Computed values

Q: What does rev-vdW-DF2 with spin-orbit coupling give for an α-In2Se3-type Al2Te3 bilayer with AcBbA BcCaB stacking and the fourfold-coordinated cations of both layers next to the interface (stacking order: bottom → top, anions: uppercase) (remark: not checked against measurements)?
A: The V_top − V_bottom (mean electrostatic potential at each layer's atoms) is -22.7 mV.